First-principles data

With r²SCAN+rVV10, we obtain for the band of the antisymmetric Ru-O stretch of O bonded to Hf and three Ru (2 modes per cell) at the reacting site after the step Hf(NMe2)4 → Hf(NMe2)3* + NMe2* on Ru(0001) covered by a quarter monolayer of hcp-hollow O in a (2×2) structure (A<sub>cell</sub> = 1.0 nm²) (remark: such values missed their lab check in r2SCAN+rVV10; the product may have lower forms) an ω<sub>harm</sub> (intensity-weighted mean) of 362 cm-1 and a vibrational wavenumber in the harmonic approximation with hydrogen exchanged for deuterium of 348 cm-1.
With TASK, we obtain for O vacancy in the vicinity of the a-HfO<sub>2</sub>/a-La<sub>2</sub>O<sub>3</sub> interface (z = 5.7 Å into a-La<sub>2</sub>O<sub>3</sub> (z = 0 at interface 1), bonding neighbors: 4 La) (remark: one site in one model; a nearby site is lower; a lower state of another sort isn't counted; not converged with the cell's size; the same calculation in HSE06 missed its lab check) a disproportionation energy U_eff for 2 D^q → D^(q+1) + D^(q−1), q = 0 of -0.13 eV.
Calculations on a wurtzite Al<sub>0.67</sub>Sc<sub>0.33</sub>N(0001) film sandwiched between two Mo(110) electrodes under short-circuit boundary conditions (8 cation planes thick, ordered alloy with zigzag chains of the rarer cation, bcc Mo strained to fit the film, abrupt single-domain model, with 1/3 N added for each outermost cation at its top interface, polarized toward the top interface, at the interface that the polarization points away from) with r²SCAN+rVV10 (remark: not checked against measurements) yield an areal density of contacts between nitrogen in the film and molybdenum in the electrode of 19.3 per nm², a closest N(film)···Mo(electrode) contact of 2.07 Å, an avg. contact length, film N to electrode Mo of 2.33 Å, an areal density of contacts between aluminum in the film and molybdenum in the electrode of 13.3 per nm², a closest Al(film)···Mo(electrode) contact of 2.66 Å and an avg. contact length, film Al to electrode Mo of 2.92 Å.
Calculations on the surface dissociation step SiHF* + * → SiF* + H* on Co/Si-terminated CoSi<sub>2</sub>(110) with rev-vdW-DF2 (remark: this method missed its lab check) yield an activation barrier relative to the adsorbed reactant of 0.24 eV.
Calculations on the recoil ejection of H from the surface of initially clean Si(100)-p(2×2) (asymmetric dimers) with 3.4 HF/nm² added (single trajectory, H bonded to 1 surface Si atom and 0.08 Å lower than the highest atom, given 3.698 eV of kinetic energy along the outward normal, 1.18 nm² supercell, T = 0 K) with r²SCAN molecular dynamics yield a force pulling the H atom back toward the surface at 2.14 fs of 2.96 eV/Å, a force pulling the H atom back toward the surface at 4.97 fs of 2.45 eV/Å, a force pulling the H atom back toward the surface at 9.25 fs of 0.78 eV/Å and a force pulling the H atom back toward the surface at 15.4 fs of 0.31 eV/Å.
Calculations on interstitial H in amorphous In2O3 (in cells of 150 atoms) with DD-PBE0 (remark: a learned potential made the glass; not checked against measurements) yield a width (standard deviation) of the distribution of (+1/-1) transition levels over sites (charge -1 limited to the hydride form) of 0.19 eV.
Calculations on a shorted capacitor of wurtzite ZnO (0001) between C-ended TaC(111) electrodes (8 cation planes thick, rock-salt TaC strained to fit the film, abrupt single-domain model) with HSE06 band edges on the r²SCAN+rVV10 line-up (remark: this method missed its lab check; carriers spilled into the film in r2SCAN+rVV10, so barriers and fields reflect a pinned band edge, not the interface) yield an electron barrier height for polarization directed away from the interface of -0.81 eV, an electron SBH at the interface on the head side of the polarization vector of 1.07 eV, a p-type SBH (polarization away from the interface) of 3.35 eV and a hole Schottky barrier height with polarization pointing toward the interface of 1.48 eV.
With HSE, we obtain for a substitutional Mg impurity at the Si site next to a substitutional B impurity at the Si site in β-trisilicon tetranitride (P6<sub>3</sub>/m, no. 176) (charge -2, spin 1/2, about Cs symmetry, nucleus: Si with 4 N at 1.72 to 1.74 Å, 1.74 Å from the atom with the most spin) a ∫(ρ↑ − ρ↓) dV over the atom's Voronoi cell of 0.014 electrons, a local s-channel spin population (PAW-sphere projection) of -0.004 electrons, an integrated p spin density inside the atomic PAW sphere of -0.005 electrons and a d-orbital spin population in the atom's PAW sphere of 0.011 electrons.
With DD-PBE0 on HSE06 geometries, we obtain for a substitutional Zr impurity at the Al site next to a substitutional Mg impurity at the Al site in aluminium nitride (charge -1, spin 1/2, about Cs symmetry, nucleus: Al with 4 N at 1.87 to 1.88 Å, 2.96 Å from the atom with the most spin, mean of 2 alike) (remark: the isotropic part lacks core polarization) an a<sub>iso</sub>(²⁷Al) of 16.2 MHz and an axial part b of the aluminum-27 hyperfine interaction (A∥ = A<sub>iso</sub> + 2b) of 0.49 MHz.
Calculations on the gas-phase ligand exchange SiCl(CH3)3 + SiCl(CH3)3 → SiCl2(CH3)2 + Si(CH3)4 with PW6B95-D3(BJ)//ωB97X-D3(BJ) (remark: not checked against measurements) yield an enthalpy change of the reaction at 298 K of 14.1 kJ mol⁻¹.
With rev-vdW-DF2, we obtain for Al(N(CH3)2)3 adsorbed on Al-terminated RuAl(100) precovered with 5.0 Cl per nm² (1.61 nm² cell) (remark: this method missed its lab check on clean surfaces) an adsorption energy (negative values indicate binding) of -3.42 eV.
Calculations on Sr-Hf co-doped wurtzite AlN with 8.33% Sr and 8.33% Hf on the cation sites (fully relaxed, one Al<sub>40</sub>Sr<sub>4</sub>Hf<sub>4</sub>N<sub>48</sub> SQS, uniform switching through the layered hexagonal (P6_3/mmc) structure) with HSE06 on r²SCAN+rVV10 geometries (remark: not checked against measurements) yield an energy barrier to polarisation reversal, ΔE<sub>b</sub> of 256.1 meV per formula unit.
Calculations on the gas-phase exchange reaction between SiH<sub>2</sub>(CH<sub>3</sub>)N(CH<sub>3</sub>)<sub>2</sub> and BH<sub>3</sub> to form SiH<sub>3</sub>N(CH<sub>3</sub>)<sub>2</sub> + BH<sub>2</sub>CH<sub>3</sub> with CCSD(T)//ωB97X-D3(BJ) (remark: not checked against measurements) yield a ΔH‡ (298 K, singlet path, vs. separated reactants) of 33.7 kJ mol⁻¹.
With HSE06 on r²SCAN geometries, we obtain for an O atom (bonded to 2 In and 2 Ga; 3.38 Å from the defect) at an O vacancy (charge +2; the missing O was bonded to 2 In and 1 Ga; nearest metals Ga at 1.7 Å, In at 2.1 Å, In at 2.3 Å, In at 3.2 Å and Ga at 3.3 Å) in amorphous In-Ga-Zn oxide (In:Ga:Zn = 3:1:1) (remark: such values missed their lab check; a learned potential made the glass) a C_Q(¹⁷O) of -2.66 MHz.
With HSE06 + transition-state theory with a kT/h prefactor, we obtain for oxygen vacancy near the interface of (0001)-oriented GaN with Al<sub>2</sub>SiO<sub>5</sub> (3.0 Å into the amorphous Al2SiO5 from interface 1, the Ga face, (0001), of GaN against Al2SiO5, total charge 0, reaction: the O vacancy + H2 → 2 H on its cations) (remark: one path at one site in one model; may include a change elsewhere in the stack; not checked against measurements) a decadic logarithm of the forward rate constant in 1/s, corrected for zero-point energy, at 125 °C of 3.0, a decadic logarithm of the forward rate constant in 1/s, corrected for zero-point energy, at 400 °C of 7.3, a log10(k<sub>rev</sub>/s⁻¹) with zero-point energy correction at 125 °C of -3.3 and a log10(k<sub>rev</sub>/s⁻¹) with zero-point energy correction at 400 °C of 3.6.
Calculations on a substitutional Zr impurity at the Hf site next to a substitutional C impurity at the O site in polar orthorhombic hafnium(IV) oxide (Pca2<sub>1</sub>, no. 29) (charge +1, at a 4-fold site of O, C1 symmetry, atom: the defect's C, with 1 O, 3 Hf and 1 Zr as neighbours) with r²SCAN yield a largest wavenumber from the one-atom partial Hessian (rest of the lattice frozen) of 768 cm-1, a ν̃_E (intermediate-stiffness axis, all other atoms fixed) of 624 cm-1 and a ν̃_E (softest axis, all other atoms fixed) of 484 cm-1.
With HISS, we obtain for an O3≡Si• dangling bond near the SiO<sub>2</sub>/Si<sub>0.75</sub>Ge<sub>0.25</sub>(110) interface, with the Si<sub>0.75</sub>Ge<sub>0.25</sub> pseudomorphically strained to Si (4.3 Å into the amorphous SiO2 from interface 2, total charge 0, reaction: Si-Cl + H2O → Si-OH + HCl) (remark: one path at one site in one model; an end point may not be fully relaxed; not checked against measurements) a reverse activation energy of 0.57 eV.
Calculations on the reaction SiHBr2* → SiBr2* + H* on Si-terminated hexagonal MoSi2(10-11) with RPBE//rev-vdW-DF2 (remark: the surface itself rearranges; a bond is so stretched that an adsorbate may be little more than its pieces; no saddle, as the path falls straight to the products; the top lies below the separated reactants or products) yield an energy barrier of the proposed pathway from the adsorbed reactant of -0.10 eV.
Calculations on the entrance-channel complex of the gas-phase Nb(CH<sub>3</sub>)<sub>2</sub>F<sub>3</sub> + Al(CH<sub>3</sub>)<sub>3</sub> → Nb(CH<sub>3</sub>)<sub>3</sub>F<sub>2</sub> + Al(CH<sub>3</sub>)<sub>2</sub>F exchange reaction (2S+1 = 1) with PBE0-D3(BJ)//ωB97X-D3(BJ) (remark: not checked against measurements) yield a ΔH(298 K) relative to separated reactants of -34.6 kJ mol⁻¹.
With r²SCAN+rVV10, we obtain for La-substituted polar orthorhombic Hf<sub>0.25</sub>Zr<sub>0.75</sub>O<sub>2</sub> with La on 6.25% of cation sites and 1.56% of the O sites vacant to compensate it (σ = 0, Zr<sub>23</sub>Hf<sub>7</sub>La<sub>2</sub>O<sub>63</sub> SQS (one configuration), lowest path found for P reversal of 32 f.u., no constraint on the path) a V/N<sub>cation</sub> at the transition state of 34.47 Å³ and a theoretical energy gap (at the transition state) of 4.17 eV.
With harmonic transition-state theory on RPBE//rev-vdW-DF2, we obtain for the reaction Al(Me-amd)(C2H5)2* → Al(Me-amd)(C2H5)* + C2H5* on Al/Cu-terminated θ-CuAl2(101) (Me-amd: N,N'-dimethylacetamidinate) (remark: the reactant is unbound in this method, so this means little) a log10(k<sub>f</sub>/s⁻¹) at 200 °C of 9.3, a log10(k<sub>f</sub>/s⁻¹) at 300 °C of 9.9 and a log10(k<sub>f</sub>/s⁻¹) at 400 °C of 10.3.
Calculations on the protonolysis reaction RuCl4 + HN(CH3)2 → Ru(N(CH3)2)Cl3 + HCl in the gas phase with PW6B95-D3(BJ)//ωB97X-D3(BJ) (remark: the same calculation in ωB97M-V missed its lab check on transition metals' reaction enthalpies; a ground state's spin is unsure) yield an enthalpy change of the reaction at 298 K of -37.4 kJ mol⁻¹.
Calculations on an O atom (bonded to 1 In, 1 Ga and 2 Zn; 2.74 Å from the defect) at an O vacancy holding two H (charge 0; as two H on metals; the missing O was bonded to 2 In and 2 Zn; nearest metals Zn at 1.8 Å, In at 2.2 Å, In at 2.4 Å, Zn at 2.6 Å and Ga at 3.3 Å) in a-InGaZnO (In:Ga:Zn = 1:1:2) with HSE06 on r²SCAN geometries (remark: such values missed their lab check; a learned potential made the glass) yield a C_Q(¹⁷O) of -1.45 MHz.
Calculations on the aqueous conversion of [Ge(C7H5O3)(OH)3(H2O)] (trigonal bipyramidal, singlet, ligand bound by 1 carboxyl O, protonated at phenolic O) to [Ge(C7H5O3)(OH)3] (tetrahedral, singlet, ligand bound by 1 carboxyl O, protonated at phenolic O) (balanced by liquid water; ligand, in any protonation state: salicylate) with LC-ωPBE-D3(BJ)/SMD//B3LYP-D4 with no outer waters (remark: not checked against measurements) yield a ΔG° at 25 °C of -21.7 kJ mol⁻¹.